Formula	Symmetry	Case	Method	Result
Br$_4$CsGa	Pnma, No. 62	-	PET-OMAD-S (machine-learned potential)	formation energy per atom -1.4 eV/atom
CoPdSb$_2$(10$\bar{1}$0) slab	P$\bar{3}$m1, No. 164	thickness t = 10.3 Å	r2SCAN+rVV10	average DOS within approximately ±0.2 eV of the Fermi level 0.492 states/eV per atom
Mn3Co4Ga	I4/mmm	(100) surface, 6.0 Å film	r2SCAN+rVV10	average DOS within approximately ±0.2 eV of the Fermi level 0.585 states/eV per atom; spin polarisation near the Fermi level -16.14 %; highest spin moment of any atom 3.615 μ_B
Br$_4$Cs$_2$F$_2$Ta	C2/m, No. 12	-	PBEsol	average DOS within approximately ±0.4 eV of the Fermi level 0.320 states/eV per atom
TiPtIn	P-62m	-	r2SCAN	density ρ 11.24 g cm⁻³; average distance from each atom to its closest neighbor 2.749 Å; lattice parameter along the a axis 7.562 Å; c-axis lattice parameter 3.201 Å; average distance from Pt to its 11 nearest neighbors 2.864 Å
Ag$_6$Cd$_2$HgS$_6$Se$_6$Sn$_3$	P1, No. 1	-	HSE06	density ρ 5.457 g cm⁻³; average distance from each atom to its closest neighbor 2.491 Å; lattice parameter along the a axis 7.459 Å; b-axis lattice constant 8.292 Å; c-axis lattice parameter 11.11 Å; average distance from Hg to its 4 nearest neighbors 2.656 Å
BrK$_5$O$_2$Pd	P4/mmm, No. 123	neutral Br antisite on the Pd site ($\mathrm{Br_{Pd}}$), 36-atom simulation cell	r2SCAN	total spin moment m$_s$ of the cell 1 μ_B; highest spin moment of any atom 0.011 μ_B
GeSi$_2$Ti$_2$V	Cmmm, No. 65	-	PET-OMat-S (machine-learned potential)	formation energy per atom -0.4 eV/atom
ordered Hf$_{0.5}$Zr$_{1.5}$N	Amm2, No. 38	-	PBEsol	formation energy per atom -1.4 eV/atom
Te$_3$Y$_2$(100) slab	Fddd, No. 70	thickness t = 8.6 Å	HISS	electron affinity 3.9 eV
BiLa$_6$O$_6$Sb	Cm, No. 8	-	PBEsol	cell volume per atom 22 Å³ per atom
InRh$_4$Sn$_6$	I$\bar{4}$2m, No. 121	-	PBEsol	average DOS within approximately ±0.4 eV of the Fermi level 0.379 states/eV per atom; VRH shear modulus G 46.52 GPa; Hill Young's modulus E$_H$ 123.1 GPa; single-crystal elastic constant C11 190.9 GPa; single-crystal elastic constant C12 63.89 GPa; single-crystal elastic constant C13 83.48 GPa